First-principles data

formula  case  method  remark  reaction energy per H of filling the vacancy from H2 gas (negative if favourable) (charge 0 when empty and +1 when filled, Fermi level at the conduction band minimum) [eV]  reaction energy per H of filling the vacancy from H2 gas (negative if favourable) (charge +2 when empty and +1 when filled, Fermi level at the conduction band minimum) [eV]
H_O (one H on an O site) in amorphous In-Al-Zn oxide with In:Al:Zn = 3:1:2  mean over sites  HISS  a learned potential made the glass; not checked against measurements  -0.37  -0.58